- SrAl (R$\bar{3}$m), (11$\bar{2}$0) surface plane, d$_{slab}$ = 11.2 Å: HSE06 electronic DOS in a window of about ±0.2 eV centered on the Fermi energy 0.671 states/eV per atom